Q: What does PBEsol on HSE06 geometries give for Ta on Hf's site next to Zr on Hf's site in monoclinic HfO2 in P21/c (charge -1, spin 1, about C1 symmetry)?
A: The net spin on all the Hf atoms is 0.29 electrons, the net spin on all the O atoms is 0.60 electrons, the net spin on all the Ta atoms is 1.01 electrons and the net spin on all the Zr atoms is 0.10 electrons.